Calculated properties

HSE06 hybrid DFT predicts that the Mg(Ga)-Mn(Ga) complex in wurtzite GaN (charge 0, spin 3/2, about Cs symmetry, nucleus: Ga with 4 N at 1.94 to 1.95 Å, 3.22 Å from the atom with the most spin, mean of 2 alike) has a quadrupole coupling eQVzz/h of ⁶⁹Ga of 4.93 MHz, a field-gradient asymmetry η of 0.58, a net spin on the atom (in its Voronoi cell) of 0.013 electrons, a net s spin on the atom (in its PAW sphere) of 0.003 electrons, a net p spin on the atom (in its PAW sphere) of 0.006 electrons and a net d spin on the atom (in its PAW sphere) of 0.003 electrons.